| formula | space group | functional | result |
|---|---|---|---|
| RbLu(SeO$_3$)$_2$ | P6$_3$mc, No. 186 | DFT (r2SCAN) | electrons per atom (filled shells, Rb 4p) 6.0; band centre from the valence band top (filled shells, Rb 4p) -8.80 eV; electrons per atom (filled shells, Lu 5d) 1.3; band centre from the valence band top (filled shells, Lu 5d) -3.33 eV; electrons per atom (filled shells, Lu 4f) 14; band centre from the valence band top (filled shells, Lu 4f) -1.90 eV |
| VFe$_5$Al$_4$ | P4/mmm, No. 123 | DFT (r2SCAN) | formation energy -0.19 eV per atom |
| CrSe3 | P21/m | r2SCAN+rVV10 | energy above hull 106 meV/atom; cohesive energy 3.38 eV/atom; density 5.27 g/cm³ |
| SrZnSnF$_6$ | P312, No. 149 | DFT (r2SCAN) | mean electron effective mass 0.71 electron masses |
| K$_2$PbCl$_4$F$_2$ | C2/m, No. 12 | r2SCAN+rVV10 | field gradient Vzz (Cl) 16.9 ×10²¹ V/m²; field gradient's asymmetry (Cl) 0.04; quadrupole coupling size (Cl) 33.3 MHz; highest NQR line (Cl) 16.7 MHz; field gradient Vzz (F) 12.8 ×10²¹ V/m²; field gradient's asymmetry (F) 0.05 |
| GeAsSe | Pnna, No. 52 | hybrid DFT (HSE06) | calculated least direct gap 2.37 eV; calculated band gap with spin-orbit coupling 2.25 eV |
| MgEuCsTe3 | Cmcm | r2SCAN+rVV10 | sizes of spin moments (with spin-orbit coupling, Eu) 6.55 μB |
| Ba2Pd5P4 | Fmmm | DFT (r2SCAN) | states at the Fermi level 0.39 per eV per atom |
| Ag$_2$CuPdF$_6$ | P2$_1$/c, No. 14 | DFT (r2SCAN) | volume 13.2 Å³ per atom |
| LaYInAl | P4mm, No. 99 | DFT (r2SCAN) | unscreened plasma energy of free electrons 3.55 eV; least unscreened plasma energy over polarisations 3.15 eV; lowest plasmon 12.27 eV; plasmonic quality −ε1/ε2 at 633 nm 0.18; sunlight absorbed by an opaque piece 39 %; daylight through a 10 nm film 19 % |
| SbP | C2/m, No. 12 | r2SCAN+rVV10 | elastic constant (C11) 57.9 GPa; elastic constant (C12) -5.8 GPa; elastic constant (C13) 14.5 GPa; elastic constant (C22) 168 GPa; elastic constant (C23) 5.8 GPa; elastic constant (C33) 83.8 GPa |
| Cs2Pd3S4 | P63/mmc | r2SCAN+rVV10 | distance to the next valence band 0.00 eV |
| CaCu2Al3 | P6/mmm | DFT (r2SCAN) | field gradient Vzz (Ca) 1.41 ×10²¹ V/m²; field gradient's asymmetry (Ca) 0.00; quadrupole coupling size (Ca) 1.39 MHz; highest NQR line (Ca) 0.299 MHz; field gradient Vzz (Cu) -0.90 ×10²¹ V/m²; field gradient's asymmetry (Cu) 0.00 |
| C$_{11}$H$_{11}$BrN$_2$O$_2$S | P-1, No. 2 | r2SCAN+rVV10 | electron density of states mass 8.4 m_e; effective density of conduction states at 300 K 6.1e+20 per cm³; distance to the next conduction band 0.00 eV; hole mass 3.2 m_e; hole density of states mass 3.3 m_e; effective density of valence states at 300 K 1.5e+20 per cm³ |
| EuUTe4 | Imm2 | r2SCAN+rVV10 | formation energy -1.18 eV per atom |
| Fe$_2$Ni$_5$Zn | I4/mmm, No. 139 | DFT (r2SCAN) | elastic constant (C11) 240 GPa; elastic constant (C12) 159 GPa; elastic constant (C13) 160 GPa; elastic constant (C33) 265 GPa; elastic constant (C44) 121 GPa; elastic constant (C66) 120 GPa |